Calculated properties

[a collision-limit estimate on r2SCAN-D4//PBE0-D3(BJ)] the gas-phase reaction TiCp2(NMe2)2 → TiCp2(NMe2) + NMe2 (remark: not checked against measurements): log10 of an upper bound on the high-pressure rate constant in s⁻¹ (200 °C) = 0.6, log10 of an upper bound on the high-pressure rate constant in s⁻¹ (300 °C) = 4.0, log10 of an upper bound on the high-pressure rate constant in s⁻¹ (400 °C) = 6.3